DFT results

crystal & space group & theory & remark & ΔE$_{mix}$ vs. Pnma Sb$_2$S$_3$ and Pnma P$_2$S$_3$ [meV per atom] \\
\hline
orthorhombic SbP$_3$S$_6$ & Pmc2$_1$, #26 & HSE06+D3(BJ) & doubtful: it includes the strain energy of another functional's geometry & 28.09 \\
orthorhombic SbPS$_3$ & Pmn2$_1$, #31 & rev-vdW-DF2 & doubtful: the cell and its end members may not have kept one structure & 50.00 \\